DFT results

Task: estimate the DFT-r2SCAN result for the (100) surface of tetragonal RuPt₄Pd₃ (No. 139) (9.7 Å film).
Answer: near-Fermi-level density of states (DOS, window half-width ≈ 0.2 eV) 1.587 states/eV per atom

Q: What does DFT-PBEsol give for a (11-20) film of MgYAu4Zn2 (about 9 Å thick, with Cu for the outermost Au)?
A: The near-Fermi-level density of states (DOS, window half-width ≈ 0.2 eV) is 0.429 states/eV per atom.

Q: What does r²SCAN+D3(BJ)-ATM give for monoclinic TaMo₂S₆ (No. 8)?
A: The near-Fermi-level density of states (DOS, window half-width ≈ 0.2 eV) is 0.274 states/eV per atom.

Q: What does DFT-r2SCAN give for the (0001) surface of hexagonal tantalum (No. 194) (5.0 Å film)?
A: The near-Fermi-level density of states (DOS, window half-width ≈ 0.2 eV) is 1.536 states/eV per atom.

Q: What does mBEEF give for orthorhombic Ta₂NbP (No. 63)?
A: The near-Fermi-level density of states (DOS, window half-width ≈ 0.2 eV) is 0.448 states/eV per atom.

Experiment gives MnCu2Al (Fm-3m) an ordered moment of 4 μB (Heusler, for Mn).
Q: What does DFT-PBEsol give for MnCu2Al Heusler alloy (Fm-3m)?
A: The near-Fermi-level density of states (DOS, window half-width ≈ 0.2 eV) is 0.344 states/eV per atom, the average Fermi velocity is 7.324 10⁵ m/s, the spin polarization ratio near the Fermi energy is -1.74 % and the maximum atom-resolved spin moment is 3.357 Bohr magnetons.

Q: What does DFT-PBEsol give for the (110) surface of Hf2VC3 (I4/mmm) (4.5 Å film)?
A: The near-Fermi-level density of states (DOS, window half-width ≈ 0.2 eV) is 0.362 states/eV per atom.

Task: estimate the DFT-r2SCAN result for the (101) surface of tetragonal Fe₃Co₄ (No. 139) (8.3 Å film).
Answer: near-Fermi-level density of states (DOS, window half-width ≈ 0.2 eV) 0.594 states/eV per atom, spin polarization ratio near the Fermi energy -53.42 % and maximum atom-resolved spin moment 3.168 Bohr magnetons

Q: What does r²SCAN+D3(BJ)+SOC give for the (101̄0) surface of hexagonal Ti₃Pd₃Ge₂Si (No. 189) (22.6 Å film)?
A: The near-Fermi-level density of states (DOS, window half-width ≈ 0.2 eV) is 0.613 states/eV per atom.

Task: estimate the HISS result for the (100) surface of orthorhombic Fe₂PdAl₂B₂ (No. 65) (5.8 Å film).
Answer: near-Fermi-level density of states (DOS, window half-width ≈ 0.2 eV) 0.168 states/eV per atom, spin polarization ratio near the Fermi energy 12.13 % and maximum atom-resolved spin moment 2.627 Bohr magnetons

Task: estimate the r²SCAN+SOC result for the (010) surface of monoclinic Sc₃SbSe₂ (No. 15) (5.9 Å film).
Answer: near-Fermi-level density of states (DOS, window half-width ≈ 0.2 eV) 0.458 states/eV per atom

Task: estimate the BEEF-vdW result for the (110) surface of In2SbSe (P4/mmm) (11.9 Å film) (remark: doubtful).
Answer: near-Fermi-level density of states (DOS, window half-width ≈ 0.2 eV) 0.326 states/eV per atom

Q: What does HSEsol give for monoclinic Hf₂CoSn (No. 11)?
A: The near-Fermi-level density of states (DOS, window half-width ≈ 0.2 eV) is 0.523 states/eV per atom.

Task: estimate the DFT-r2SCAN result for tetragonal Ta₃W₄Mo (No. 123).
Answer: near-Fermi-level density of states (DOS, window half-width ≈ 0.2 eV) 0.473 states/eV per atom

Q: What does HISS give for a film, in (311) orientation, of platinum dialuminide (about 7 Å thick)?
A: The near-Fermi-level density of states (DOS, window half-width ≈ 0.2 eV) is 0.418 states/eV per atom.

Q: What does DFT-r2SCAN give for the (010) surface of monoclinic Sc₆Sb₅Te (No. 12) (6.2 Å film)?
A: The near-Fermi-level density of states (DOS, window half-width ≈ 0.2 eV) is 0.546 states/eV per atom.